First-principles data

Formula; Space group; Case; Method; Remark; Result
Y₂SiO₅ (yttrium orthosilicate); Pnma, #62; hole transport; r2SCAN+SOC; -; "Seebeck coefficient at 600 K and a carrier concentration of 1e+18 cm⁻³ 803 μV K⁻¹; Seebeck coefficient at 600 K and a carrier concentration of 1e+19 cm⁻³ 604 μV K⁻¹; Seebeck coefficient at 600 K and a carrier concentration of 1e+20 cm⁻³ 406 μV K⁻¹; Seebeck coefficient at 600 K and a carrier concentration of 1e+21 cm⁻³ 205 μV K⁻¹"
rock-salt scandium bismuthide; Fm-3m, #225; hole transport; r2SCAN+SOC; The undoped crystal's own electrons and holes change the coefficient by 10 μV/K or more up to 10²¹ per cm³ at 300 K, up to 10²¹ at 600 K and up to 10²¹ at 900 K, and the second set's often at heavier doping and lower temperature too. Those values, of which some even have their sign reversed, hang on the overlap, and on giving electrons and holes the same relaxation time. r2SCAN can close a real gap. HSE06 gives these bands no gap; "Seebeck coefficient at 600 K and a carrier concentration of 1e+18 cm⁻³ -11 μV K⁻¹; Seebeck coefficient at 600 K and a carrier concentration of 1e+19 cm⁻³ -11 μV K⁻¹; Seebeck coefficient at 600 K and a carrier concentration of 1e+20 cm⁻³ -11 μV K⁻¹; Seebeck coefficient at 600 K and a carrier concentration of 1e+21 cm⁻³ -5 μV K⁻¹"
SnPO₃F (tin(II) monofluorophosphate); P2₁/c, #14; free carriers (electrons); HSE06+SOC; -; "Seebeck coefficient at 600 K and a carrier concentration of 1e+18 cm⁻³ -530 μV K⁻¹; Seebeck coefficient at 600 K and a carrier concentration of 1e+19 cm⁻³ -334 μV K⁻¹; Seebeck coefficient at 600 K and a carrier concentration of 1e+20 cm⁻³ -153 μV K⁻¹; Seebeck coefficient at 600 K and a carrier concentration of 1e+21 cm⁻³ -41 μV K⁻¹"
NiSi₆₄; P-43m, #215; free carriers (electrons); HSE06+SOC; -; "Seebeck coefficient at 600 K and a carrier concentration of 1e+18 cm⁻³ -558 μV K⁻¹; Seebeck coefficient at 600 K and a carrier concentration of 1e+19 cm⁻³ -362 μV K⁻¹; Seebeck coefficient at 600 K and a carrier concentration of 1e+20 cm⁻³ -181 μV K⁻¹; Seebeck coefficient at 600 K and a carrier concentration of 1e+21 cm⁻³ -75 μV K⁻¹"
MgTa2O6; P42/mnm; electrons; r2SCAN+SOC; -; "Seebeck coefficient at 600 K and a carrier concentration of 1e+18 cm⁻³ -734 μV K⁻¹; Seebeck coefficient at 600 K and a carrier concentration of 1e+19 cm⁻³ -536 μV K⁻¹; Seebeck coefficient at 600 K and a carrier concentration of 1e+20 cm⁻³ -337 μV K⁻¹; Seebeck coefficient at 600 K and a carrier concentration of 1e+21 cm⁻³ -141 μV K⁻¹"
TmAgSi; P-62m; electrons; r2SCAN+SOC; The undoped crystal's own electrons and holes change the coefficient by 10 μV/K or more up to 10²⁰ per cm³ at 300 K, up to 10²¹ at 600 K and up to 10²¹ at 900 K, and the second set's often at heavier doping and lower temperature too. Those values hang on the overlap, and on giving electrons and holes the same relaxation time. r2SCAN can close a real gap. In the DFT code and without spin-orbit coupling, HSE06 gives these bands no gap; "Seebeck coefficient at 600 K and a carrier concentration of 1e+18 cm⁻³ -15 μV K⁻¹; Seebeck coefficient at 600 K and a carrier concentration of 1e+19 cm⁻³ -15 μV K⁻¹; Seebeck coefficient at 600 K and a carrier concentration of 1e+20 cm⁻³ -18 μV K⁻¹; Seebeck coefficient at 600 K and a carrier concentration of 1e+21 cm⁻³ -27 μV K⁻¹"
elpasolite Rb2NaAlF6; Fm-3m; holes; HSE06+SOC; The holes are so heavy that they may hop rather than move in bands, which the calculation assumes; "Seebeck coefficient at 600 K and a carrier concentration of 1e+18 cm⁻³ 886 μV K⁻¹; Seebeck coefficient at 600 K and a carrier concentration of 1e+19 cm⁻³ 688 μV K⁻¹; Seebeck coefficient at 600 K and a carrier concentration of 1e+20 cm⁻³ 490 μV K⁻¹; Seebeck coefficient at 600 K and a carrier concentration of 1e+21 cm⁻³ 291 μV K⁻¹"
Hg₃S₂F₂; I2₁3, #199; hole transport; r2SCAN+SOC; -; "Seebeck coefficient at 600 K and a carrier concentration of 1e+18 cm⁻³ 808 μV K⁻¹; Seebeck coefficient at 600 K and a carrier concentration of 1e+19 cm⁻³ 609 μV K⁻¹; Seebeck coefficient at 600 K and a carrier concentration of 1e+20 cm⁻³ 411 μV K⁻¹; Seebeck coefficient at 600 K and a carrier concentration of 1e+21 cm⁻³ 211 μV K⁻¹"
Sm₂SCl₄; C2/c, #15; hole transport; HSE; -; "Seebeck coefficient at 600 K and a carrier concentration of 1e+18 cm⁻³ 767 μV K⁻¹; Seebeck coefficient at 600 K and a carrier concentration of 1e+19 cm⁻³ 569 μV K⁻¹; Seebeck coefficient at 600 K and a carrier concentration of 1e+20 cm⁻³ 371 μV K⁻¹; Seebeck coefficient at 600 K and a carrier concentration of 1e+21 cm⁻³ 173 μV K⁻¹"
BaCaMgAs2; Cmc21; holes; r2SCAN+SOC; The undoped crystal's own electrons and holes change the coefficient by 10 μV/K or more up to 10¹⁸ per cm³ at 900 K, and the second set's often at heavier doping and lower temperature too. Those values hang on the gap, and on giving electrons and holes the same relaxation time. r2SCAN usually makes a gap too narrow. HSE06 gives these bands a gap of 1.19 eV; "Seebeck coefficient at 600 K and a carrier concentration of 1e+18 cm⁻³ 521 μV K⁻¹; Seebeck coefficient at 600 K and a carrier concentration of 1e+19 cm⁻³ 326 μV K⁻¹; Seebeck coefficient at 600 K and a carrier concentration of 1e+20 cm⁻³ 157 μV K⁻¹; Seebeck coefficient at 600 K and a carrier concentration of 1e+21 cm⁻³ 58 μV K⁻¹"
K₃Nb(O₂)₄ (potassium tetraperoxoniobate); I-42m, #121; hole transport; HSE06+SOC; The holes are so heavy that they may hop rather than move in bands, which the calculation assumes; "Seebeck coefficient at 600 K and a carrier concentration of 1e+18 cm⁻³ 796 μV K⁻¹; Seebeck coefficient at 600 K and a carrier concentration of 1e+19 cm⁻³ 598 μV K⁻¹; Seebeck coefficient at 600 K and a carrier concentration of 1e+20 cm⁻³ 399 μV K⁻¹; Seebeck coefficient at 600 K and a carrier concentration of 1e+21 cm⁻³ 201 μV K⁻¹"
ordered Mg₀.₂₅Zn₀.₇₅S; I-42m, #121; free carriers (electrons); r2SCAN+SOC; -; "Seebeck coefficient at 600 K and a carrier concentration of 1e+18 cm⁻³ -391 μV K⁻¹; Seebeck coefficient at 600 K and a carrier concentration of 1e+19 cm⁻³ -202 μV K⁻¹; Seebeck coefficient at 600 K and a carrier concentration of 1e+20 cm⁻³ -66 μV K⁻¹"
K₃NaP₂O₆F₂; P-3m1, #164; hole transport; HSE06+SOC; -; "Seebeck coefficient at 600 K and a carrier concentration of 1e+18 cm⁻³ 741 μV K⁻¹; Seebeck coefficient at 600 K and a carrier concentration of 1e+19 cm⁻³ 543 μV K⁻¹; Seebeck coefficient at 600 K and a carrier concentration of 1e+20 cm⁻³ 345 μV K⁻¹; Seebeck coefficient at 600 K and a carrier concentration of 1e+21 cm⁻³ 157 μV K⁻¹"
Rh2O3(II)-type indium oxide; -; hole transport; r2SCAN+SOC; "The undoped crystal's own electrons and holes change the coefficient by 10 μV/K or more up to 10¹⁸ per cm³ at 900 K, and the second set's often at heavier doping and lower temperature too. Those values hang on the gap, and on giving electrons and holes the same relaxation time. r2SCAN usually makes a gap too narrow. HSE06 gives these bands a gap of 2.48 eV; The holes are so heavy that they may hop rather than move in bands, which the calculation assumes"; "Seebeck coefficient at 600 K and a carrier concentration of 1e+18 cm⁻³ 892 μV K⁻¹; Seebeck coefficient at 600 K and a carrier concentration of 1e+19 cm⁻³ 694 μV K⁻¹; Seebeck coefficient at 600 K and a carrier concentration of 1e+20 cm⁻³ 495 μV K⁻¹; Seebeck coefficient at 600 K and a carrier concentration of 1e+21 cm⁻³ 298 μV K⁻¹"
ScF₃ (scandium fluoride); P6/mmm, #191; hole transport; r2SCAN+SOC; -; "Seebeck coefficient at 600 K and a carrier concentration of 1e+18 cm⁻³ 834 μV K⁻¹; Seebeck coefficient at 600 K and a carrier concentration of 1e+19 cm⁻³ 636 μV K⁻¹; Seebeck coefficient at 600 K and a carrier concentration of 1e+20 cm⁻³ 438 μV K⁻¹; Seebeck coefficient at 600 K and a carrier concentration of 1e+21 cm⁻³ 239 μV K⁻¹"
delta′-niobium nitride; P6₃/mmc, #194; free carriers (electrons); HSE06+SOC; -; "Seebeck coefficient at 600 K and a carrier concentration of 1e+18 cm⁻³ 14 μV K⁻¹; Seebeck coefficient at 600 K and a carrier concentration of 1e+19 cm⁻³ 14 μV K⁻¹; Seebeck coefficient at 600 K and a carrier concentration of 1e+20 cm⁻³ 14 μV K⁻¹; Seebeck coefficient at 600 K and a carrier concentration of 1e+21 cm⁻³ 12 μV K⁻¹"